DFT results

According to PBE0-D3(BJ) on r2SCAN+rVV10 geometries, one CO molecule in amorphous Si-O-C network in which 9% of the atoms are C and none are H (model stoichiometry Si42C10O64) (at one cell's bottleneck, in a ring of 6 Si, 1 C and 5 O atoms, centred 1.78 Å from the nearest atom of the undisturbed glass, closest contact C to O 2.30 Å) (remark: not checked against measurements; the glass is a bond-switching model; for the intact gas, which may also react with the glass) has a permeation barrier (highest point on the lowest-barrier path through the glass, relative to the free gas) of 2.56 eV and a diffusion activation energy E_D (maximum along the most favourable pathway through the glass, measured from the most stable site) of 2.93 eV. At the r2SCAN on r2SCAN+rVV10 geometries level, one Kr atom in amorphous Si2N2O (at one cell's bottleneck, in a ring of 5 Si, 4 N and 1 O atoms, centred 2.04 Å from the nearest atom of the undisturbed glass, closest contact Kr to Si 2.46 Å) (remark: not checked against measurements; a learned potential made the glass) shows a permeation barrier (highest point on the lowest-barrier path through the glass, relative to the free gas) of 6.95 eV and a diffusion activation energy E_D (maximum along the most favourable pathway through the glass, measured from the most stable site) of 5.61 eV. According to r2SCAN on r2SCAN+rVV10 geometries, one Cl2 molecule in amorphous SiO2 (at one cell's bottleneck, in a ring of 7 Si and 7 O atoms, centred 2.2 Å from the nearest atom of the undisturbed glass, closest contact Cl to O 2.79 Å) (remark: not checked against measurements; a learned potential made the glass) has a permeation barrier (highest point on the lowest-barrier path through the glass, relative to the free gas) of 1.98 eV and a diffusion activation energy E_D (maximum along the most favourable pathway through the glass, measured from the most stable site) of 1.88 eV. According to r2SCAN on r2SCAN+rVV10 geometries, one He atom in Al2SiO5 with an amorphous structure (remark: not checked against measurements; a learned potential made the glass) has a median permeation activation energy E_P (5 cells, maximum along the most favorable pathway through the glass, measured from the free gas) of 0.98 eV. At the r2SCAN+rVV10 level, one CH4 molecule in amorphous organosilicate dielectric (SiCOH) with a CH2 bridge fraction of 0.25 (model composition Si32C16O48H32) (at one cell's bottleneck, in a ring of 10 Si, 3 C and 7 O atoms, centred 1.65 Å from the nearest atom of the undisturbed glass, closest contact H to H 1.86 Å) (remark: not checked against measurements; the glass is a bond-switching model) shows a permeation barrier (highest point on the lowest-barrier path through the glass, relative to the free gas) of 1.30 eV, a diffusion activation energy E_D (maximum along the most favourable pathway through the glass, measured from the most stable site) of 1.65 eV and a zero-point energy correction to the permeation barrier of 0.12 eV. At the r2SCAN on r2SCAN+rVV10 geometries level, one H2 molecule in Al3O3N with an amorphous structure (remark: not checked against measurements; a learned potential made the glass; for the intact gas, which may also react with the glass) shows a median permeation activation energy E_P (5 cells, maximum along the most favorable pathway through the glass, measured from the free gas) of 2.32 eV and a median migration energy E_m of 5 model cells (deepest site to the peak of the lowest-barrier path across the glass) of 1.88 eV. According to rev-vdW-DF2 on r2SCAN+rVV10 geometries, one Kr atom in hydrogenated amorphous silicon carbonitride (SiCN:H) with 21% H (modelled as Si46N32C26H28) (remark: not checked against measurements; the glass is a bond-switching model) has a median permeation activation energy E_P (5 cells, maximum along the most favorable pathway through the glass, measured from the free gas) of 3.56 eV. According to rev-vdW-DF2 on r2SCAN+rVV10 geometries, one N2 molecule in organosilica glass (SiCOH) with Si:CH3 = 3:2 (model composition Si27C18O45H54) (at one cell's bottleneck, centred 2 Å from the nearest atom of the undisturbed glass, closest contact N to H 2.61 Å) (remark: not checked against measurements; the glass is a bond-switching model; the top is approximate, as no saddle converged) has a permeation barrier (highest point on the lowest-barrier path through the glass, relative to the free gas) of 0.05 eV and a diffusion activation energy E_D (maximum along the most favourable pathway through the glass, measured from the most stable site) of 0.30 eV.